InGaS2 (Pmn21)
functional: PBEsol
remark: without LO-TO splitting
ω_max(Γ): 353 1/cm

PdZn5 (No. 189)
functional: PBEsol
remark: without LO-TO splitting
ω_max(Γ): 228 1/cm